Calculated properties

Calculations on the band of the bend of OH bonded to Si (the lower in wavenumber of 2 such; one mode per cell) at the reacting site after the step O-SiMe3* + SiH(NMe2)3 → O-SiH(NMe2)2* + SiMe3(NMe2) (earlier: SiMe3(NMe2) binds at O-H and loses NMe2 as HNMe2) on α-cristobalite SiO2(101) with 4.9 single silanols per nm² (1.6 nm² cell) with r2SCAN+rVV10 (remark: not checked against measurements; the product may have lower forms) yield an infrared intensity (per cell, field normal to the surface) of 27 km/mol.